DFT results

Crystal	Space group	Theory	Atomic volume [Å³/atom]
trigonal IrCuSn2	P-3m1, No. 164	DFT (r2SCAN)	19.2
triclinic CsCuMnBr6	P1, No. 1	r²SCAN+U+rVV10	29.9